DFT results

## NbW6Mo5 in Immm
AM05 results
density of electronic states g(E) within roughly 0.4 eV on either side of the Fermi level: 0.492 states/eV per atom

## ordered Cd0.8Zn0.2Te in #82
PET-OMAD-S (machine-learned potential) results
wavenumber of the lowest-lying optical phonon at the Brillouin zone centre (negative if imaginary): 42.80 cm-1